LDA (VWN) run on ZnAu in P4/nmm finished: D(E) averaged from about 0.4 eV below to about 0.4 eV above EF = 0.322 states/eV per atom
PBEsol run on PdNi2Ti2 in C2/m finished: D(E) averaged from about 0.4 eV below to about 0.4 eV above EF = 0.892 states/eV per atom, GH = 41.05 GPa, Hill-averaged Young's modulus = 114.3 GPa, largest normal-mode wavenumber at the simulation cell's Brillouin-zone center = 297.4 cm⁻¹, ΔE_mix vs. C2/m Ti2Ni3 and C2/m Ti2Pd3 = 24.11 meV/atom, ν (Hill average) = 0.392
r²SCAN+D3(BJ) run on NbW3S8 in R-3m finished: D(E) averaged from about 0.4 eV below to about 0.4 eV above EF = 0.370 states/eV per atom, largest normal-mode wavenumber at the simulation cell's Brillouin-zone center = 401.6 cm⁻¹
HSE06 run on AlMg in Cmmm, on the lattice of MgZn (remark: doubtful: the k-mesh, or the interpolation on it, may be too coarse) finished: D(E) averaged from about 0.4 eV below to about 0.4 eV above EF = 0.313 states/eV per atom